Simulation summary

Within r2SCAN molecular dynamics, the Al primary knock-on atom (PKA) in cubic AlSb (F-43m) (4-fold coordinated by Sb, 144 atoms in the cell, 0 K, knock-on direction ≈3° from [100] and 53° from an outward bond vector, Sb atom 4.7 Å ahead and 2.0 Å off that line) (remark: not checked against measurements; from the kinematics of one head-on collision with a free atom) is found to have an E_min of Xe ions to transfer Ed (any surviving defect) of 24.2 eV and a knock-on threshold Eth (incident electron energy, any stable defect) of 147 keV.
Within r2SCAN molecular dynamics, the W primary knock-on atom (PKA) in WS2 (2H, 6-fold S-coordinated, 150 atoms at 0 K, r2SCAN+rVV10 cell, knock-on direction ~3° off [10-10], 65° off a bond direction, 1.4 Å miss distance to the W atom 2.8 Å downstream) (remark: not checked against measurements; the damage lies in a narrow window, as a stronger kick left none; from the kinematics of one head-on collision with a free atom) is found to have an E_min of Xe ions to transfer Ed (any surviving defect) of 35.2 eV and a knock-on threshold Eth (incident electron energy, any stable defect) of 1270 keV.